Q: What does PBE give for orthorhombic ordered In0.25Ga0.25Al0.5P0.75As0.25 (space group Amm2) (ordering with Amm2 symmetry, 100% of pairs unlike)?
A: The formation energy is -0.44 eV/atom.

Q: What does PBE+U give for 4H-Ba0.5Sr0.5MnO3?
A: The formation energy is -2.50 eV/atom.

Task: estimate the MACE-MPA-0 (machine-learned potential) result for monoclinic Ge2Si2TaZr (space group C2).
Answer: formation energy -0.40 eV/atom

Q: What does PW91 give for BaGe2P2 (space group I4/mmm)?
A: The formation energy is -0.36 eV/atom.

Task: estimate the PBEsol result for LaScAl2O6 (space group R32).
Answer: formation energy -3.33 eV/atom

Q: What does TPSS give for monoclinic Ge2Sb2Se2Te3 (space group Cm) (remark: doubtful: it includes the strain energy of another functional's geometry)?
A: The formation energy is -0.12 eV/atom.

Task: estimate the PBEsol result for hexagonal Ni2Sn (space group P6_3/mmc).
Answer: formation energy -0.21 eV/atom

Q: What does optB88-vdW give for tetragonal ordered Hf0.75Zr0.25O2 (space group P-4m2) (remark: doubtful: it includes the strain energy of another functional's geometry)?
A: The formation energy is -3.80 eV/atom.

Q: What does PBEsol give for orthorhombic Pb2S6SnTi (space group Pmm2) (remark: doubtful: it includes the strain energy of another functional's geometry)?
A: The formation energy is -0.59 eV/atom.

Q: What does LDA give for orthorhombic BrCaSb (space group Fmmm)?
A: The formation energy is -1.31 eV/atom.

Experiment gives Nb2O5 (phase not stated) a formation enthalpy of -1940 kJ/mol (298 K).
Q: What does PBEsol give for Nb2O5 (space group I4/mmm)?
A: The formation energy is -2.56 eV/atom.

Task: estimate the r2SCAN result for rhombohedral HgS2Sb (space group R-3m) (remark: doubtful: it includes the strain energy of another functional's geometry).
Answer: formation energy -0.09 eV/atom

Task: estimate the PBEsol result for a free-standing 2D crystal of titanium(IV) telluride.
Answer: formation energy -0.67 eV/atom

Q: What does PET-OMAD-S (machine-learned potential) give for orthorhombic Cu8Ge2HfSr (space group Cmmm)?
A: The formation energy is -0.14 eV/atom.

Task: estimate the MACE-MPA-0 (machine-learned potential) result for cubic AlAuLu (space group F-43m).
Answer: formation energy -0.62 eV/atom

Q: What does PBE give for orthorhombic AuInS (space group Cmme) (remark: doubtful)?
A: The formation energy is -0.08 eV/atom.